(111) surface of TiN with a full oxygen overlayer where the next nitrogen layer would lie and hydrogen on every third oxygen atom, N atom (in H5N2, which has no bond to the surface; bonded to 2 H and N; donating an H bond to O) of reacted N2H4 (turned into H5N2 (with H from the slab, with no bond to the surface)), θ = 1.08 nm⁻² / r²SCAN ΔSCF on r²SCAN+rVV10 geometries (remark: its lab check passed, but had no case like this; an idealized termination; other products may be lower) / initial-state contribution to the N 1s core-level shift relative to the substrate peak: 1.71 eV
uncovered (111) face of CoSi<sub>2</sub> with a terminal silicon–cobalt–silicon trilayer, N atom (bonded to 2 C and Hf) of intact adsorbed Hf(NMe2)4, θ = 0.91 nm⁻² / r²SCAN ΔSCF on r²SCAN+rVV10 geometries (remark: not checked against measurements) / initial-state component of the N 1s chemical shift with respect to N with one Hf and 2 C neighbours in tetrakis(dimethylamino)hafnium vapour, after addition of the pre-adsorption surface work function: 2.13 eV
clean RuAl(110), N atom (in C11H22HfN3; bonded to 2 C and Hf; one of 2 alike) of reacted HfCp(NMe2)3 (split into C11H22HfN3 (on Al and Ru) and H (on Ru)), θ = 1.00 nm⁻² / r²SCAN ΔSCF on r²SCAN+rVV10 geometries (remark: not checked against measurements; other products may be lower) / initial-state part of the N 1s shift (relative to N bonded to 2 C and Hf in gaseous HfCp(NMe2)3, after adding the adsorbate-free surface's work function): 1.14 eV